Simulation summary

1. rhombohedral Ce3Y5N8 in R-3m: DFT (r2SCAN) Ce magnetic moment 0.52 μB
2. orthorhombic Nb14WIr in Cmmm: DFT (r2SCAN) minimum Nb–W interatomic distance 2.76 angstrom, minimum Nb–Ir interatomic distance 2.77 angstrom, Nb–Nb nearest-neighbor distance 2.81 angstrom
3. Sr3Ca12Al in P4/mmm: DFT (r2SCAN) atomic volume 42.4 Å³/atom
4. monoclinic K2LiVBr6 in C2/m: r2SCAN+U+rVV10 shifted to the HSE06 gap index of refraction at 46° to the a-axis for a wavelength of 589 nm 1.87, RI at 589 nm (along b) 1.93, n at 589 nm along the indicatrix axis 35° from the crystallographic c axis 1.93
5. orthorhombic LiAgZn2F8 in Cmmm: DFT (r2SCAN) ΔEf -2.19 eV atom⁻¹
6. tetragonal Fe3Pt in I4/mmm: DFT (r2SCAN) μ_0M_s 2.06 T, spin polarization at EF -48 % [lab value: Fe3Pt (Cu3Au (L1_2) type, ordered, Pm-3m): saturation moment per atom = 2.2 μB (extrapolated to 0 K, magnetization)]
7. orthorhombic SrPd2Sb in Pna21: DFT (r2SCAN) size of the Sb NMR quadrupolar coupling CQ 186 MHz, highest NQR transition frequency for Sb 53.9 MHz
8. Ba2In3Bi4 in Cmce: r2SCAN+rVV10 main component Vzz of the EFG tensor at Ba -2.52 ×10²¹ V/m², EFG asymmetry parameter η at the Ba site 0.45, size of the Ba NMR quadrupolar coupling CQ 14.4 MHz, highest NQR transition frequency for Ba 7.41 MHz
9. tetragonal LaMnGe3 in I4mm: DFT (r2SCAN) 4s-projected electron count per Ge site in the occupied bands 1.5, DOS-weighted average of E − EF over occupied Ge 4s states -8.46 eV, 4p-projected electron count per Ge site in the occupied bands 2.7, DOS-weighted average of E − EF over occupied Ge 4p states -3.05 eV
10. tetragonal V4MoMn in P4/mmm: DFT (r2SCAN) DOS at EF 0.91 per eV per atom
11. tetragonal Ag2HgGeTe4 in I-4: r2SCAN+rVV10 4p-projected electron count per Ge site in the occupied bands 2.4, 5s-projected electron count per Te site in the occupied bands 1.8, tellurium 5s band centre (filled states only, valence band top at zero) -11.42 eV, 5p-projected electron count per Te site in the occupied bands 4.5, tellurium 5p band centre (filled states only, valence band top at zero) -2.76 eV
12. monoclinic Rb3Sm2ErS6 in C2/m: hybrid DFT (HSE06) (remark: 4f levels left out) calculated lowest direct bandgap 3.52 eV
13. tetragonal BaAu2ZnSn in I-4m2: DFT (r2SCAN) ε2^inter(3 eV) 5.8, ε2^inter(5 eV) 4.9
14. trigonal MgScNpO6 in P-31c: DFT (r2SCAN) average Bader volume of Mg 4.6 Å^3, average Bader volume of Sc 8.8 Å^3, average Bader volume of Np 13.0 Å^3, average Bader volume of O 13.8 Å^3
15. orthorhombic BaSrCuGeSi2 in Fmmm: DFT (r2SCAN) minimum Cu–Si interatomic distance 2.33 angstrom, minimum Ge–Si interatomic distance 2.47 angstrom, minimum Sr–Ge interatomic distance 3.36 angstrom, minimum Ba–Ge interatomic distance 3.42 angstrom
16. CdSe in I4/m: r2SCAN+rVV10 ab-plane effective electron mass 0.17 m₀, effective electron mass in the c direction 0.16 m₀ [lab value: CdSe (P63mc): electron mass = 0.13 m_e (in the basal plane, polaron mass, B parallel to c, cyclotron resonance); CdSe (wurtzite, P63mc): electron mass = 0.13 m_e (along c)]